Calculated properties

gas-phase reaction MoOCl4 + Si(OOH)(OSiH3)3 → Mo(OOSi(OSiH3)3)(OH)Cl4, second reactant: a molecular model of a hydroperoxide; surface modeled: silica
functional: ωB97X-D3(BJ)
Hirshfeld partial charge on the Mo atom of the first reactant: 0.82 e
internuclear distance of the reacting H–O bond in the second reactant: 0.97 Å
second-reactant Mayer bond order for the H–O bond that undergoes reaction: 0.96

p(2×2) asymmetric-dimer reconstruction of clean Si(100), Cl atom (bonded to Si of the surface) of reacted SiMe2Cl2 (split into C2H6ClSi (on Si) and Cl (on Si)), surface concentration Γ = 0.85 nm⁻²
functional: HSE06 ΔSCF on r2SCAN+rVV10 geometries
remark: not checked against measurements; other products may be lower
core-level Cl 2p3/2 binding-energy shift (relative to Cl bonded to Si in gaseous SiMe2Cl2): -1.76 eV

amorphous In-Ga-Zn oxide (In:Ga:Zn = 1:1:2), Zn atom (bonded to 5 O; 3.03 Å from the defect) at interstitial H (charge +1; as a hydroxyl; nearest metals Ga at 2.5 Å, Zn at 2.6 Å, Zn at 2.6 Å, Ga at 2.7 Å and In at 2.7 Å)
functional: HSE06 on r2SCAN geometries
remark: such values missed their lab check; a learned potential made the glass
⁶⁷Zn NMR quadrupolar coupling parameter C_Q: -34.8 MHz

reaction GeCl3(OSiH3)⁺(g) → GeCl3⁺(g) + SiH3O(g)
functional: ωB97M-V//ωB97X-D3(BJ)
remark: not checked against measurements; the ion is at best metastable
dissociation energy at 0 K: 2.26 eV